DFT results

[r2SCAN] ZrCuAl2 (P4/mmm): CIELAB lightness = 72, CIELAB red-green coordinate a* = 1, CIE b* = -3, C*ab = 3
[r2SCAN] tetragonal ZrFeGe₂ (P4/nmm): calculated band-gap energy = 0.00 eV
[r2SCAN+rVV10] monoclinic InZrCl₅ (C2/c): ΔEf = -1.79 eV atom⁻¹
[r2SCAN+rVV10] triclinic C₁₂H₈BrF₃N₂O₃ (P1̄): electron effective mass for density of states calculations = 12 m₀, effective DOS Nc (T = 300 K) = 1e+21 cm⁻³, splitting between the lowest and second-lowest conduction bands = 0.00 eV, valence-band hole effective mass = 14 m₀, valence-band density-of-states effective mass = 11 m₀, effective valence band density of states (300 K) = 9.5e+20 cm⁻³
[r2SCAN] orthorhombic Bi₃GaO₆ (Cmc2₁): calculated direct-gap volume deformation potential aV = 2.96 eV, incompressibility K = 52.5 GPa
[r2SCAN] Fr3Hg2F7 (I4/mmm): avg. Bader vol. (Fr) = 38.5 Å^3, avg. Bader vol. (Hg) = 17.5 Å^3, avg. Bader vol. (F) = 15.5 Å^3
[r2SCAN+rVV10] tetragonal ordered Mg₀.₅Zn₀.₅Se (P4̄m2): splitting of the top two valence bands = 0.00 eV
[r2SCAN] Hf2Be17 (R-3m): Fermi-level density of states g(EF) in the presence of SOC = 0.16 per eV per atom, cohesive energy with SOC = 4.28 eV atom⁻¹
[r2SCAN] monoclinic Ti₃NiPd₃ (C2/m): Vzz(Ni) = 4.97 ×10²¹ V/m², Ni-site field-gradient asymmetry parameter = 0.86, Ni quadrupolar coupling constant CQ (absolute value) = 19.5 MHz, highest pure quadrupole resonance frequency of nickel = 10.9 MHz
[r2SCAN] eakerite (Ca₂Al₂SnSi₆O₁₈(OH)₂·2H₂O): calculated direct gap Eg^dir = 5.37 eV, calculated energy gap including spin-orbit interaction = 5.24 eV
[r2SCAN+rVV10] monoclinic CsKHfSe₃ (C2/c): occupied Se 4p band center relative to the valence band maximum = -1.73 eV
[r2SCAN] cubic Ni₃PdO (Pm3̄m): avg. Bader vol. (Ni) = 10.3 Å^3, avg. Bader vol. (Pd) = 17.2 Å^3, avg. Bader vol. (O) = 7.5 Å^3
[r2SCAN] Ta5Au (Cmmm): unscreened plasma energy of the conduction electrons = 4.85 eV, minimum Drude plasma frequency over polarization directions = 4.38 eV, lowest-energy plasmon = 21.18 eV, plasmonic quality factor −ε1/ε2 at 633 nm = 0.23, absorptance averaged over the solar spectrum in the opaque limit = 36 %, visible light transmittance of a 10 nm film = 22 %
[r2SCAN] hexagonal Dy₃NiGaSe₇ (P6₃): avg. Bader vol. (Dy) = 16.6 Å^3, avg. Bader vol. (Ni) = 11.6 Å^3, avg. Bader vol. (Ga) = 13.2 Å^3, avg. Bader vol. (Se) = 29.1 Å^3
[r2SCAN] trigonal Y₆ZnSi₂S₁₄ (P3): avg. Bader vol. (Y) = 14.5 Å^3, avg. Bader vol. (Zn) = 10.8 Å^3, avg. Bader vol. (Si) = 5.3 Å^3, avg. Bader vol. (S) = 26.3 Å^3
[r2SCAN] tetragonal CaTiPd₆ (P4/mmm): imaginary part of the interband dielectric function at 0.5 eV = 29, imaginary part of the interband dielectric function at 0.75 eV = 16, imaginary part of the interband dielectric function at 1 eV = 16, imaginary part of the interband dielectric function at 1.25 eV = 21, imaginary part of the interband dielectric function at 1.5 eV = 38, imaginary part of the interband dielectric function at 2 eV = 29